DFT results

crystal  symmetry  functional  remark  formation energy [eV per atom]  experimental value
trigonal Si3GeSn2  No. 156  revTPSS  -  0.12  -
monoclinic SnMoS4  No. 11  MACE-MPA-0 (machine-learned potential)  doubtful: it includes the strain energy of another functional's geometry  -0.44  -
orthorhombic Ag2SeO4 (silver selenate)  No. 70  SevenNet-l3i5 (machine-learned potential)  -  -0.44  formation enthalpy -396 kJ/mol (298.15 K)
PtPdGeSi  Pmn21  GGA-PBEsol  -  -0.61  -